{"formula": "LaCuSe2", "sg": "P2/m", "xc": "r2SCAN+rVV10", "remark": "without LO-TO splitting", "ω_max(Γ) [cm^-1]": 199}